First-principles data

the gas-phase reaction MoF6 + cyclo[NHSiH2NHSiH2] → Mo(NHSiH2NHSiH2F)F5, second reactant: a molecular model of a silazane ring of two Si; surface modeled: silicon nitride by ωB97X-D3(BJ) -> Hirshfeld charge on the Mo in the product 1.07 e, Hirshfeld charge on the Si at the reaction site in the product 0.46 e
wurtzite Al0.75Sc0.25N with Gd on 16.7% of the cation sites, stress-free, one quasi-random Al28Sc12Gd8N48 cell, single domain by PBEsol (remark: the same calculation in r2SCAN+rVV10 missed its lab check) -> piezoelectric constant d33 29.6 pm/V, piezoelectric constant d31 -11.5 pm/V, piezoelectric constant d15 -4.1 pm/V, piezoelectric constant d33,f of a clamped film (along c) 13.83 pm/V
Y-doped polar orthorhombic HfO₂ (Pca2₁) with Y on 6.25% of cation sites and charge-compensating vacancies on 1.56% of O sites, ε_biax = -2%, (111) film, one Hf₃₀Y₂O₆₃ SQS, monodomain, axes: 1 long, 3 along P (P = 0 in fluorite) by PBEsol (remark: not checked against measurements) -> elastic constant C44 87 GPa, elastic constant C55 87 GPa, elastic constant C66 125 GPa
Ti at the fcc Al Σ5 (310)[001] symmetric tilt GB, solute on the most highly compressed Al site, 1.01 nm² of boundary per solute atom by r2SCAN (remark: this method missed its lab check; may depend on the cell's size) -> segregation energy from a substitutional site in bulk Al (negative if bound) 0.08 eV
gaseous SnMe(OH)3, name: trihydroxo(methyl)tin by ωB97M-V without VV10//ωB97X-D3(BJ) -> dipole moment 0.46 D
amorphous Al2O3 with 7.2 OH per nm², H2O adsorbed on a full inhibitor layer of butylphosphonic acid (bound by BuPO3H2 + OH* → PC4H10O3* + H2O; 5.4 per nm²), 1.11 nm² cell, gas at 10 Pa by transition-state theory on optB88-vdW//r2SCAN+rVV10 (remark: r2SCAN+rVV10 missed its lab check on layers' densities and losses; one patch of a glass that a learned potential made; the reference surface relaxed to a lower form; the slab has a lower form) -> log10 of the equilibrium fractional coverage by the intact molecule, ignoring reactions (250 °C) -7.8
Al₂Au (Fm-3m), bound N–vacancy pair, with the vacancy on the Au site, by PBEsol on rescaled r2SCAN geometries (remark: not checked against measurements) -> log10 of the vacancies per host atom needed to trap half of the N (100 °C) -30.2, log10 of the vacancies per host atom needed to trap half of the N (400 °C) -16.7, log10 of the vacancies per host atom needed to trap half of the N (800 °C) -10.5
CH₂CHCHN(CH₂)CH₂ surface species on a NiSi₂(111) slab with silicon termination by RPBE//rev-vdW-DF2 (remark: the same calculation in rev-vdW-DF2 missed its lab check) -> formation energy (against CH4(g), NH3(g) and H2(g)) 6.97 eV
oxygen-deficient Al-doped rutile TiO₂ (2 Ti-site Al and 1 O vacancy in 8 f.u.), most stable configuration found, cell and ions fully relaxed, Cm symmetry by r2SCAN+rVV10 (remark: not checked against measurements; a lower form of the rutile cell exists) -> share of O in the valence band edge 0.98, share of Ti in the conduction band edge 0.89, share of O in the conduction band edge 0.09
aqueous cleavage of the Si-O bond of SiF3-OB(OH)3⁻ (a cluster model of borosilicate glass) by water (helped by H3PO4), microsolvated by 3 extra waters, 1 mol/L etchant, associative route by PBE0-D3(BJ)/SMD//B3LYP-D4 (remark: this method missed its lab check) -> Gibbs energy of the reactant complex relative to the separated reactants (25 °C) -5.7 kJ/mol, Gibbs energy of the first transition state relative to the separated reactants (Si-O forms, 25 °C) 19.7 kJ/mol, Gibbs energy of the first intermediate relative to the separated reactants (adduct, 25 °C) 6.9 kJ/mol, Gibbs energy of the second transition state relative to the separated reactants (H transfer, 25 °C) 17.5 kJ/mol, Gibbs energy of the second intermediate relative to the separated reactants (adduct, 25 °C) -1.0 kJ/mol, Gibbs energy of the third transition state relative to the separated reactants (H transfer, 25 °C) 5.7 kJ/mol
interstitial molecular N₂ in amorphous InGaZnO₄ quenched at 3 K/ps, void-adjacent site where it sits as molecular N₂ in charge state 0, neither N bonded to a metal, E_F at the CBM, relative to N₂ gas by HSE06 (remark: a learned potential made the glass; not checked against measurements; without dispersion; one site in one model; includes a lasting rearrangement of the glass) -> formation energy (charge 0) 0.93 eV
surface Ti vacancy on C49-TiSi₂(001) with Si/Ti termination, ideal bulk-truncated surface by RPBE (remark: the same calculation in r2SCAN missed its lab check on pure metals' adatoms; a lower path may exist; a lower form of the defect may exist; may not be converged with the cell's size; uses lower magnetic states in which it wasn't relaxed; this ideal face wouldn't be stable in equilibrium) -> activation energy of diffusion, formation plus migration (along [100], stoichiometric crystal at 300 °C) 2.75 eV
layered hexagonal (held flat) AlN with Ca on 12.5% of the cation sites and Ti on 12.5% of the cation sites, stress-free, one quasi-random Al36Ca6Ti6N48 cell by LDA (remark: not checked against measurements) -> energy relative to the wurtzite phase 117.2 meV per formula unit
O-site Cl dopant in amorphous InGaZnO (In/Ga/Zn = 3/1/1), O site originally coordinated by Zn (2.07 Å) and three In (2.12, 2.16, 2.22 Å), E_F at the CBM, referenced to ½Cl₂ and ½O₂ by r2SCAN (remark: a learned potential made the glass; not checked against measurements; one site in one model; the ion has left its site, so it's more like an interstitial near a neutral vacancy; in a larger cell the conduction band may take its electrons) -> formation energy (charge -1) 4.09 eV
Al(Me-amd)Cl* → Al(Me-amd)* + Cl* on the Al/Sc-terminated Al₃Sc(111) surface, Me-amd: N,N'-dimethylacetamidinate by rev-vdW-DF2 (remark: this method missed its lab check) -> activation barrier from the adsorbed reactant 0.32 eV
the reaction CH3CH2OH* → CH3CHOH* + H* on Rh(111) by rev-vdW-DF2 (remark: not checked against measurements) -> reaction energy (each species adsorbed separately) -0.14 eV
AlRu (Pm-3m), freestanding 2.95-nm-thick (110)-oriented thin film, slab of 14 atomic layers, ordered H adlayer (7.9 atoms/nm²) on the top surface, 300 K, transport along [001] by RPBE on rescaled r2SCAN geometries (remark: not checked against measurements; a slightly lower magnetic state may exist) -> ballistic conductance per width 42.9 G₀/nm, ballistic conductance per cross-sectional area 1.11 ×10¹⁵ S/m², ratio to the bulk's ballistic conductance per area 0.895, ratio to the bulk's conductivity (at the same constant relaxation time) 0.755
wurtzite Al₀.₇₅Sc₀.₂₅N with 16.7% La on the cation sublattice, zero external stress, random alloy modelled by one Al₂₈Sc₁₂La₈N₄₈ SQS by PBEsol (remark: the same calculation in r2SCAN+rVV10 missed its lab check) -> optical permittivity perpendicular to c 6.25, optical permittivity along c 6.39
amorphous Al2O3 between Ru(0001) electrodes, mean line of the regular O atoms 3 to 5.5 Å from the metal in the amorphous Al2O3 in a stack by LAK ΔSCF on r2SCAN geometries (remark: one small model of the interface; the stack has a lower, rebuilt form; the oxide's binding energies are probably too high) -> core-level O 1s binding energy (from the Fermi level, calibrated to one measured line) 531.41 eV
Td-IrNbTe₄, relaxed using the r2SCAN functional, a the shortest axis and c the longest by HSE06 + Boltzmann transport with a constant mean free path (remark: not checked against measurements; without dispersion, so weakly bound layers or chains may lie too far apart; its Fermi surface is small, so slight doping could change this greatly; this method found a gap on its coarse mesh, which may be false) -> transverse orbital magnetoresistance Δρ/ρ (averaged over three axes, with field times mean free path at 100 T nm) 7.7 %, transverse orbital magnetoresistance Δρ/ρ (averaged over three axes, with field times mean free path at 1000 T nm) 180 %, longitudinal orbital magnetoresistance Δρ/ρ (averaged over three axes, with field times mean free path at 100 T nm) 3.2 %, longitudinal orbital magnetoresistance Δρ/ρ (averaged over three axes, with field times mean free path at 1000 T nm) 16 %
gas-phase reaction TeEt2 + H2O → TeEt(OH) + C2H6 by ωB97M(2)//PBE0-D3(BJ) (remark: not checked against measurements; the barrier from the reactants' complex may be much higher) -> activation enthalpy at 298 K (one step, from separated reactants) 267.5 kJ/mol
a-In–Ga–Zn–O with cation ratio In:Ga:Zn = 3:1:2, O atom (bonded to 1 In and 2 Ga at 1.86 to 2.17 Å), defect-free, melt-quenched sample 1 by r2SCAN (remark: such values missed their lab check; a learned potential made the glass) -> quadrupole coupling C_Q of ¹⁷O 6.38 MHz, field-gradient asymmetry η 0.35
wet chemical oxidation of the Ge-Si bond in SiGe (cluster model Ge(SiH₃)(OH)₂-SiH₃) by HO₂⁻ in water, 1 further explicit water, etchant at 1 mol/L, multistep oxidation by LC-ωPBE-D3(BJ)/SMD//B3LYP-D4 (remark: this method missed its lab check; with so few waters the separated reactants lie too high, so the etchant seems too reactive) -> Gibbs energy of the reactant complex relative to the separated reactants (25 °C) 8.6 kJ/mol, Gibbs energy of the first transition state relative to the separated reactants (Si-O forms, 25 °C) 18.8 kJ/mol, Gibbs energy of the first intermediate relative to the separated reactants (with the bond whole, 25 °C) -2.5 kJ/mol, Gibbs energy of the second intermediate relative to the separated reactants (with the bond broken and nothing in its place, 25 °C) 3.0 kJ/mol, Gibbs energy of the third transition state relative to the separated reactants (Ge-O forms and O-O breaks, 25 °C) 47.5 kJ/mol, Gibbs energy of the product complex relative to the separated reactants (25 °C) -454.6 kJ/mol
gaseous Mo(NMe2)4⁻, doublet, anion of: tetrakis(dimethylamido)molybdenum by B2GP-PLYP-D3(BJ)//ωB97X-D3(BJ) (remark: the ion is at best metastable) -> electronic energy of the quartet relative to the doublet 0.23 eV
N_O in the TiN(001)/m-ZrO₂(010)/TiN(001) stack, in m-ZrO₂, 9.8 Å from the outermost atomic plane of the electrode at interface 1, coordinated by 3 Zr, 9.2×10¹³ cm⁻² by LAK (remark: one site in one model) -> charge state at the electrode's Fermi level -1 e, number of Bader electrons that the electrode gains from the defect -0.35, Bader charge of the N atom -1.63 e
OH-terminated amorphous SiO₂ (4.1 OH nm⁻²), C atom (in C6H16NSi; bonded to 2 H, N and C; one of 2 alike) of the adsorbed product of the step O-H* + SiMe3(NEt2) → O-SiMe2(NEt2)* + CH4, adsorbate coverage of 0.69 per nm² by r2SCAN ΔSCF on r2SCAN+rVV10 geometries (remark: not checked against measurements; one small patch, and a learned potential made the glass; the surface is metastable, as it has a lower form; the product may have lower forms) -> core-level C 1s binding-energy shift (relative to C bonded to 2 H, N and C in gaseous SiMe3(NEt2)) -0.08 eV, initial-state part of the C 1s shift (relative to C bonded to 2 H, N and C in gaseous SiMe3(NEt2)) 0.74 eV, final-state (screening) part of the C 1s shift (relative to C bonded to 2 H, N and C in gaseous SiMe3(NEt2)) -0.82 eV
HfO₂ (Pca2₁), oxygen-site vacancy neighboring a fluorine dopant on an oxygen site, lowest-energy structure taken separately for each charge by DD-r2SCAN (remark: not checked against measurements) -> relaxation volume (charge +1, Fermi level at the valence band top) -1.6 Å³, relaxation volume (charge +1, Fermi level at the conduction band bottom) 0.2 Å³, slope of the formation energy with tensile biaxial strain in the (001) plane (charge +1, Fermi level at the valence band top) 12 meV/%, slope of the formation energy with tensile strain under uniaxial stress along [100] (charge +1, Fermi level at the valence band top) -13 meV/%
gaseous SeH(SH), name: hydrido(sulfanyl)selenium by ωB97M-V//ωB97X-D3(BJ) -> change in the cation's energy on relaxing from the neutral's geometry -0.78 eV
NiSi (Pnma), free-standing 0.77 nm thick (100) film, 12 atomic layers, both faces Si-terminated and cut 0.87 Å above the next Ni layer, with 5.4 F atoms/nm² adsorbed in an ordered layer on the top face, 300 K, current along [001] by PBEsol on rescaled r2SCAN geometries (remark: not checked against measurements) -> ballistic conductance per width (Fermi level shifted by -0.2 eV) 4.51 G₀/nm, ballistic conductance per width (Fermi level shifted by -0.1 eV) 4.32 G₀/nm, ballistic conductance per width (Fermi level shifted by +0.1 eV) 4.58 G₀/nm, ballistic conductance per width (Fermi level shifted by +0.2 eV) 3.73 G₀/nm
gas-phase dissociative electron attachment e⁻ + SiMe(OEt)2 → Si(OEt)2 + CH3⁻ by r2SCAN-D4//ωB97X-D3(BJ) (remark: not checked against measurements) -> thermochemical threshold energy at 0 K 1.93 eV
bare (110)-oriented surface of rutile-structured GeO₂, surface O atom (bonded to 3 Ge; 2.4 Å below the surface's top heavy atom; one of 6 alike) by r2SCAN+rVV10 -> shortest bond length O-Ge 1.84 Å, longest bond length O-Ge 1.99 Å
Br in place of one Al atom 1.1 Å below the Al-terminated Al3Ti(110) surface, Br relaxes off the site by RPBE on rescaled rev-vdW-DF2 geometries (remark: the same calculation in rev-vdW-DF2 missed its lab check on pure metals) -> substitution energy (Br taken from gaseous HBr minus ½ H2, Al returned to solid Al) 1.02 eV, segregation energy (from the like site 4.0 Å deep, negative if this site is favored) -1.37 eV